Formula  Space group  System  Method  Result
GaSn  -  (100) film, with a thickness of about 11 Å  PBE  work function 4.0 eV
SiO2  -  (001) film, thickness ~8 Å, Hf replacing the outermost Si atoms  PBE  mean distance to the nearest neighbour 1.776 Å; height between the outermost atoms 7.042 Å; distance from a replaced site to the nearest atom of the rest of the film 1.906 Å
Ga4AlPAs4  I-4m2  -  MACE-MPA-0 (machine-learned potential)  formation energy -0.4 eV per atom
Hf6Al2CN  C2/m  neutral Al vacancy, 30-atom supercell  r2SCAN  density of states within about 0.4 eV of the Fermi level 0.548 states/eV per atom